The etch step (*O)2SiF(OH) + HF(g) + NH3(g) → (*O)SiF2(OH) + *OH + NH3(g) (HF breaking the Si-O back bond, with NH3 as the proton's relay) on α-quartz SiO$_2$(0001) with 9.7 Q2 silanols (OH groups) per nm² (periodic surface cell, 1.44 nm² in area) was studied in transition-state theory on ωB97M-V//r2SCAN+rVV10 with a CCSD(T) cluster correction (remark: r2SCAN+rVV10 missed its lab check on barriers; this method's largest rise lies between other states), where its log10 of the rate coefficient in s⁻¹ for crossing the activation barrier from the adsorbed state, 25 °C equals -6.2, its log10 of the rate coefficient in s⁻¹ for crossing the activation barrier from the adsorbed state, 250 °C equals 1.9 and its log10 of the rate coefficient in s⁻¹ for crossing the activation barrier from the adsorbed state, 600 °C equals 6.2.
The reaction SnH4(g) → SnH3* + H* (dissociative adsorption) at the two atoms of one dimer (bare Ge and bare Ge) on otherwise chlorine-covered germanium (001)-(2×1) surface (slab model with a 2.56 nm² lateral cell) was studied in transition-state theory on HSE06-D3(BJ)//r2SCAN+rVV10 (remark: r2SCAN+rVV10 missed its lab check on barriers), where its lg(k/s⁻¹), adsorbed state → TS, at 300 °C equals 10.3, its lg(k/s⁻¹), adsorbed state → TS, at 400 °C equals 10.6 and its lg(k/s⁻¹), adsorbed state → TS, at 500 °C equals 10.8.